First-principles data

PdBaGe<sub>3</sub>, (100) thin film, approx. thickness 9 Å, Pt instead of the outermost Pd
functional: HSEsol
work function: 3.92 eV

MgRb<sub>2</sub>HF<sub>3</sub>(100) surface (space group Immm), 6.1 Å thick layer
functional: DFT-PBEsol
surface energy: 0.38 J/m2